First-principles data

We ran r2SCAN+rVV10 on rev-vdW-DF2 geometries on an ordered monolayer of the phosphonic acid C6H7O3P (R-PO(OH)2 → RPO3H* + H*, R = phenyl, H* on a surface anion) on clean α-Al₂O₃(0001) surface (surface density 5.11 molecules per nm², 2 in each cell) (remark: not checked against measurements; protons moved, so the layer isn't quite the equation's product; includes a rearrangement of the surface) and found that its per-molecule reaction energy ΔE_r (from the uncoated surface and gaseous reactant, ΔE_r < 0 favorable) is -4.04 eV. When an ordered monolayer of the thiol C7H8S (R-SH → RS* + ½ H2, R = benzyl) on bare W(110) substrate (surface density 3.54 molecules per nm², 1 in each cell) is calculated with r2SCAN+rVV10 on rev-vdW-DF2 geometries (remark: not checked against measurements), the per-molecule reaction energy ΔE_r (from the uncoated surface and gaseous reactant, ΔE_r < 0 favorable) is -3.11 eV and the bare-substrate work function is 5.02 eV. We ran optB88-vdW on rev-vdW-DF2 geometries on an ordered monolayer of the thiol C11H22S (R-SH → RS* + ½ H2, R = undec-10-enyl) on bare Mo(110) (4.09 molecules per nm², 2 per cell) (remark: not checked against measurements) and found that its per-molecule reaction energy ΔE_r (from the uncoated surface and gaseous reactant, ΔE_r < 0 favorable) is -3.59 eV. We ran r2SCAN+rVV10 on rev-vdW-DF2 geometries on an ordered monolayer of the alcohol C18H38O (R-OH → RO* + ½ H2, R = octadecyl) on bare Cu(111) substrate (surface density 4.55 molecules per nm², 1 in each cell) (remark: not checked against measurements) and found that its per-molecule reaction energy ΔE_r (from the uncoated surface and gaseous reactant, ΔE_r < 0 favorable) is -1.89 eV and its bare-substrate work function is 4.94 eV. We ran r2SCAN+rVV10 on rev-vdW-DF2 geometries on an ordered monolayer of the thiol C12H26S (R-SH → RS* + H*, R = dodecyl, H* on a surface anion) on (1̄11) face of bare monoclinic HfO₂ (surface density 2.29 molecules per nm², 1 in each cell) (remark: not checked against measurements) and found that its per-molecule reaction energy ΔE_r (from the uncoated surface and gaseous reactant, ΔE_r < 0 favorable) is -2.74 eV. We ran optB88-vdW on rev-vdW-DF2 geometries on an ordered monolayer of the carboxylic acid C5H10O2 (R-COOH → RCOO* + ½ H2, R = butyl) on bare Ru(0001) (4.54 molecules per nm², 2 per cell) (remark: not checked against measurements) and found that its per-molecule reaction energy ΔE_r (from the uncoated surface and gaseous reactant, ΔE_r < 0 favorable) is -1.92 eV. When an ordered monolayer of the sulfonic acid C4H10O3S (R-SO3H → RSO3* + ½ H2, R = butyl) on bare Co(0001) substrate (surface density 4.76 molecules per nm², 1 in each cell) is calculated with rev-vdW-DF2 (remark: not checked against measurements), the per-molecule reaction energy ΔE_r (from the uncoated surface and gaseous reactant, ΔE_r < 0 favorable) is -1.58 eV, the area-normalized reaction energy with respect to the uncoated substrate and the vapor (negative values favorable) is -7.5 eV/nm² and the bare-substrate work function is 5.23 eV. When an ordered monolayer of the thiol C12H26S (R-SH → RS* + ½ H2, R = dodecyl) on bare (100)-oriented TiN surface (surface density 4.48 molecules per nm², 2 in each cell) is calculated with r2SCAN+rVV10 on rev-vdW-DF2 geometries (remark: not checked against measurements), the per-molecule reaction energy ΔE_r (from the uncoated surface and gaseous reactant, ΔE_r < 0 favorable) is -2.32 eV and the bare-substrate work function is 2.78 eV. When an ordered monolayer of the phosphonic acid C10H6F17O3P (R-PO(OH)2 → RPO3H* + H*, R = 1H,1H,2H,2H-perfluorodecyl, H* on a surface anion) on bare (111)-oriented Cu₂O surface (surface density 2.15 molecules per nm², 2 in each cell) is calculated with BEEF-vdW on rev-vdW-DF2 geometries (remark: not checked against measurements; a non-stoichiometric surface may be more stable; a proton has passed between the heads, so the equation gives their average form; includes a rearrangement of the surface), the per-molecule reaction energy ΔE_r (from the uncoated surface and gaseous reactant, ΔE_r < 0 favorable) is -2.66 eV. When an ordered monolayer of the amine C18H39N (R-NH2 → RNH2*, R = octadecyl) on bare anatase TiO2(101) (2.58 molecules per nm², 1 per cell) is calculated with r2SCAN+rVV10 on rev-vdW-DF2 geometries (remark: not checked against measurements), the per-molecule reaction energy ΔE_r (from the uncoated surface and gaseous reactant, ΔE_r < 0 favorable) is -2.82 eV. We ran optB88-vdW on rev-vdW-DF2 geometries on an ordered monolayer of the amine C12H27N (R-NH2 → RNH2*, R = dodecyl) on (001) face of bare monoclinic WO₃ (surface density 3.69 molecules per nm², 2 in each cell) (remark: not checked against measurements) and found that its per-molecule reaction energy ΔE_r (from the uncoated surface and gaseous reactant, ΔE_r < 0 favorable) is -2.94 eV.